{"compound": "amorphous Si3N4 with 4.3 NH2 and 4.3 NH per nm²", "system": "reaction N-H* + HfCl4 → N-HfCl3* + HCl, 1.16 nm² cell, gas at 10 Pa", "method": "transition-state theory on optB88-vdW//r2SCAN+rVV10", "remark": "r2SCAN+rVV10 missed its lab check on sticking probabilities; its edge-sharing tetrahedra may be unusually reactive; one patch of a glass that a learned potential made; the slab has a lower form", "log10 of the net turnover frequency in s⁻¹ at 150 °C, neglecting competing reactions": 2.3, "log10 of the net turnover frequency in s⁻¹ at 250 °C, neglecting competing reactions": 4.0, "log10 of the net turnover frequency in s⁻¹ at 350 °C, neglecting competing reactions": 4.1, "log10 of the net turnover frequency in s⁻¹ at 450 °C, neglecting competing reactions": 4.0}
{"compound": "methylated amorphous SiO2 (a model of SiOCH), with 2.8 Si-CH3 and 1.4 OH per nm²", "system": "reaction [CH3O3S]* + Ru(tmm)(CO)3 → [CH3O3S]Ru(tmm)(CO)2* + CO (Ru(tmm)(CO)3 = tricarbonyl(trimethylenemethane)ruthenium) at a full inhibitor layer of methanesulfonic acid (bound by MeSO3H + OH* → CH3SO3* + H2O; 0.7 per nm²), 1.45 nm² cell, gas at 10 Pa", "method": "transition-state theory on r2SCAN+rVV10", "remark": "not checked against measurements; an unconfirmed saddle; one patch of a glass that a learned potential made; the slab may have a lower form; with estimated vibrations", "log10 of the net turnover frequency in s⁻¹ at 150 °C, neglecting competing reactions": -18.8, "log10 of the net turnover frequency in s⁻¹ at 250 °C, neglecting competing reactions": -15.3, "log10 of the net turnover frequency in s⁻¹ at 350 °C, neglecting competing reactions": -12.9}